- m-ZrO₂, Al_Zr–La_Zr, charge -1, spin 1/2, about C1 symmetry, nucleus: Zr with 7 O at 2.08 to 2.22 Å, 3.1 Å from the atom with the most spin: r²SCAN on HSE06 geometries (remark: this charge is never the stable one) quadrupole coupling eQVzz/h of ⁹¹Zr -22.0 MHz, net spin on the atom (in its Voronoi cell) -0.005 electrons